With RPBE//r2SCAN+rVV10, we obtain for the reaction H* + H* → H2(g) (recombinative desorption) with one atom from each of two neighbouring top atoms that aren't dimerised (GeH-H and GeH-H) on H-covered Si(001)-2×1, with its top layer of Ge (A = 2.36 nm² per surface cell) (remark: r2SCAN+rVV10 missed its lab check on barriers; a lower path may exist) an activation energy Ea of 1.93 eV and a reverse barrier from the adsorbed products of 2.27 eV.

Calculations on the reaction O-SiMe3* + Sn(NMe2)4 → O-Sn(NMe2)3* + SiMe3(NMe2) (inhibitor's displacement; following O-H* + SiMe3(NMe2) → O-SiMe3* + HNMe2; the grafted Si is bonded to one O of the surface) on α-cristobalite SiO2(101) surface with a single-silanol density of 4.9 nm⁻² (A = 1.63 nm² per surface cell) with ωB97M-V//r2SCAN+rVV10 (remark: not checked against measurements; a lower path may exist) yield an energy barrier measured from the adsorbed state of 2.20 eV, an ETS relative to separated reactants of 0.95 eV and a reverse barrier from the adsorbed products of 1.12 eV.